DFT results

Compound, Symmetry, System, Method, Remark, Result
diffusion of the As interstitial or interstitialcy along the Σ5 (001) twist grain boundary in diamond-cubic Si, -, charge 0, r²SCAN, not checked against measurements, "barrier height for diffusive migration along [310] 1.97 eV; barrier height for diffusive migration along [-130] 2.08 eV; minimum migration barrier over directions, relative to the bulk value 1.81 eV; migration barrier in the easiest direction minus the bulk's, plus the segregation energy -0.27 eV"
aqueous-phase deprotonation [Ca(H2O)9]²⁺ → [Ca(OH)(H2O)6]⁺ + H⁺ + 2 H2O, -, -, PBE0-D3(BJ)/SMD//B3LYP-D4 with no outer waters and a literature proton hydration energy, the same calculation in ωB97M-V/SMD missed its lab check; the method's mean absolute error on like measurements is 4.1 log units, acid dissociation exponent at 25 °C 10.8
IrYGe, Pnma, "after r2SCAN structural relaxation, unit cell with b < a < c", HSE06, -, ballistic conductance per unit area across the (001) plane 0.182 ×10¹⁵ S/m²; ballistic conductance per unit area across the (100) plane 0.165 ×10¹⁵ S/m²; ballistic conductance per unit area across the (010) plane 0.220 ×10¹⁵ S/m²; ballistic conductance per unit area across the (110) plane 0.205 ×10¹⁵ S/m²; ballistic conductance per unit area across the (101) plane 0.178 ×10¹⁵ S/m²; ballistic conductance per unit area across the (011) plane 0.226 ×10¹⁵ S/m²
"a 4-atom Rh cluster on θ-TaN(0001), with a full layer of NH in the places of the next N", -, "lowest form found, unreacted with the surface", r2SCAN+rVV10, this method missed its lab check; rests on an intact structure that is metastable against reacting with the surface; the program warned about an electronic state; the slab's magnetism may be an artefact; an idealized termination, "binding energy per atom relative to isolated adatoms (positive = bound) 1.17 eV; single-atom removal energy, referenced to an isolated adatom on the surface 2.15 eV; E/atom above the bulk metal 2.80 eV; E_bind per atom, free-atom reference (positive = stable) 2.99 eV; E_frag (2 + 2 atoms, fragments adsorbed) 3.24 eV"
VN, P-6m2, Ru on N's site, r²SCAN, not checked against measurements, solution energy of Ru relative to bulk Ru and N2 9.81 eV
single-layer PtSe2 stacked on polar single-layer CuInP2Se6, -, "PtSe2 on the polar layer's Cu-free face, √3×√3 on 1×1 cells twisted by 30°, polar layer strained to fit with its dipole pointing away from the interface", rev-vdW-DF2, not checked against measurements, E_VBM − E_vac (top side) -5.781 eV; conduction-band minimum (CBM) measured from the upper-surface vacuum level -5.074 eV
near-interface oxygen vacancy in a-Al2O3/a-InGaZnO4, -, "1.2 Å into the amorphous Al2O3 from interface 1, total charge +1, reaction: H in the O vacancy → the vacancy + H on a nearby anion", HSE06, one path at one site in one model; the reactants have a lower arrangement; the products have a lower arrangement; not checked against measurements, reaction energy 0.93 eV
pseudomorphic AlAs on GaAs(001), -, heterointerface 2, HISS, not checked against measurements, conduction band offset (CBM of AlAs less that of GaAs) 0.09 eV
asymmetric 21.8° grain boundary (1 -5 3)/(1 -17 5) (Σ21) in CsCl-type RhAl, -, -, LAK + Landauer transport, the same calculation in r2SCAN missed its lab check on pure metals' clean boundaries, area-normalized resistance 3.30 fΩ m²; mean reflection coefficient for electrons arriving from the (1 -5 3) grain 57.2 %; mean reflection coefficient for electrons arriving from the (1 -17 5) grain 59.5 %; Landauer conductance per unit area 0.1767 ×10¹⁵ S/m²
gas-phase reaction Si(CH3)3(OCH3) + Si(O)(OSiH3)3 → Si(CH3)3(OCH2) + Si(OH)(OSiH3)3, -, "second reactant: a molecular model of a non-bridging oxygen, which is an Si-O radical; surface modeled: silica", PBE0-D3(BJ)//ωB97X-D3(BJ), not checked against measurements, 298 K reaction enthalpy -109.7 kJ/mol
the aqueous equilibrium C3H11N2⁺ ⇌ C3H10N2 + H⁺, -, "ligand, in any protonation state: 1,3-diaminopropane", ωB97M-V/SMD//B3LYP-D4 with 12 explicit outer waters plus a DLPNO-CCSD(T) correction found without them, the method's mean absolute error on like measurements is 1.0 log units, acid dissociation exponent at 25 °C 10.1
dmap adsorbed on Ni/Si-terminated NiSi(111) precovered with 10.4 O per nm², -, "1.16 nm² cell, dmap: 1-dimethylamino-2-propoxide", rev-vdW-DF2, the surface itself rearranges; the layer rearranges into a lower form than its reference; the layer has a lower arrangement that the search missed; the search may have missed a lower arrangement of the layer; may include a further rebuilding of the surface, net QTAIM charge on the adsorbate -0.65 e; change in surface work function after adsorption -1.61 eV; highest harmonic wavenumber of the adsorbate 3100 cm-1
the gas-phase ion-pair formation e⁻ + WCpH2 → WH2⁺ (rearranged) + Cp⁻ + e⁻, -, -, B2GP-PLYP-D3(BJ)//ωB97X-D3(BJ), not checked against measurements; a ground state's spin is unsure, thermochemical threshold E_th(0 K) 10.90 eV
Al(CH3)2Cp adsorbed on Al/Co-terminated CoAl(110), -, -, detailed balance with unit sticking on optB88-vdW//rev-vdW-DF2, "the same calculation in rev-vdW-DF2 missed its lab check on binding energies; some starts fell apart, so it may be short-lived", base-10 logarithm of the desorption rate constant in s⁻¹ at 200 °C 3.6; base-10 logarithm of the desorption rate constant in s⁻¹ at 300 °C 6.6; base-10 logarithm of the desorption rate constant in s⁻¹ at 400 °C 8.6
uncovered Cu(111) substrate, -, "one impact of a neutral 25 eV O atom, incident perpendicular to a 0 K slab, targeted 0.1 Å from the uppermost Cu atom, undeflected path passing 0.10 Å from a top Cu atom and 1.36 Å from one 2.1 Å below the top, depths positive below and negative above the uppermost host atom", r2SCAN molecular dynamics, "one trajectory, not a mean", increase in potential energy at t = 24.8 fs 3.58 eV; increase in potential energy at t = 67.4 fs 8.66 eV; increase in potential energy at t = 153.7 fs 8.06 eV
surface-hydroxylated m-HfO2(-111) (2.3 OH_t and 2.3 OH_br per nm²), -, "O atom (bonded to C and Hf) of intact adsorbed Hf(OMe)4, 0.76 nm⁻² coverage", r2SCAN ΔSCF on r2SCAN+rVV10 geometries, "its lab check passed, but had no case like this; a bond of the surface opens", "BE(O 1s) relative to E_vac of the surface prior to adsorption (single-line experimental calibration) 536.58 eV; binding energy offset of the oxygen 1s photoemission peak from the substrate's own peak 1.38 eV; O 1s XPS shift due to initial-state effects, measured from the substrate's own peak 0.32 eV; final-state component of the O 1s CLS (referenced to the substrate line) 1.06 eV"